formula; space group; system; observed; method; calculated Eg [eV]
trigonal Li2SnF6; No. 150; -; -; r²SCAN0; 9.33
cubic MgHfPtZn(110) slab; No. 216; 6.8-Å-thick slab; -; HSE06; 0.00
tetragonal TaNb4Ga3(101) slab; No. 140; 9.1-Å-thick slab; -; HSE06; 0.00
tetragonal Hf2Ni2Au(100) slab; No. 127; 3.5-Å-thick slab; -; MS-PBEl; 0.00
NiAs-type BaO(11-20) slab; -; 11.2-Å-thick slab; bulk BaO (Fm-3m): band gap = 4.2 eV (single crystal); HSE06; 2.02
ZrAuIn2; P4/mmm; -; -; LDA; 0.00
Ti2IrSi2; P4/mbm; (100) surface, 9.1 Å film; -; HSE06; 0.00
monoclinic TaMo3(100) slab; No. 12; 6.3-Å-thick slab; -; HSE06; 0.00